DFT results

| Crystal | System | Functional | Work function [eV] |
|---|---|---|---|
| MoVS4 | ultrathin sheet | r2SCAN+SOC | 6.1 |